* elementary step HI* + F* ⟶ HF* + I* on F-precovered Rh(111) at 11.9 F per nm², slab area 1.01 × 10⁻¹⁴ cm² per cell: optB88-vdW//rev-vdW-DF2 (remark: not checked against measurements; an adsorbed state may be short-lived) reaction energy (each species adsorbed separately) -2.82 eV
* step Si₃H₈* → SiH₃SiHSiH₃* + H* on Cp-precovered NiSi(111) (Ni/Si termination, 1.9 Cp nm⁻²), slab area 1.54 × 10⁻¹⁴ cm² per cell: RPBE//rev-vdW-DF2 (remark: not checked against measurements) reaction energy (each species adsorbed separately) -1.40 eV